GGA-PBEsol predicts that TiVSi$_2$ (space group No. 47) (remark: doubtful) has an average Fermi velocity of 3.642 10⁵ m/s. PW91 gives RuCoAl$_2$ (space group No. 139) (-1% uniaxial strain parallel to [100]) a N(E) within ~0.2 eV of E$_F$ of 0.535 states/eV per atom, a strain energy per atom of 1.173 meV/atom and a uniaxial normal stress (compression negative) of -3.002 GPa. GGA-PBE predicts that Ta$_2$Si (space group No. 140) (constrained to the Ta$_2$Co lattice) has a mean nearest-neighbour distance of 2.569 angstrom and an average nearest-neighbor distance at the 10-coordinate Si site of 2.585 angstrom. PBE+U predicts that GdNi3Al9 (space group R32) has a magnetization M of 0.00 μ_B/atom.